Calculated properties

With r²SCAN with semicore states, we obtain for a Ga atom (bonded to 4 O at 1.77 to 1.92 Å) in low-density non-crystalline InGaZnO4 (mass density 5.53 g/cm³) (melt-quench model no. 2, without defects) (remark: such values missed their lab check; a learned potential made the glass) a C_Q (e²qQ/h) of ⁷¹Ga of 22.9 MHz.

Calculations on HBr/a-SiO2 (dried surface, strained exposed Si, 1.4 free OH nm⁻²) (coverage 0.69 × 10¹⁴ cm⁻², molecular state) with rev-vdW-DF2//r²SCAN+rVV10 (remark: the same calculation in r2SCAN+rVV10 missed its lab check; one small patch, and a learned potential made the glass; the surface is metastable, as it has a lower form) yield an E_ads (negative for stable adsorption) of -0.40 eV.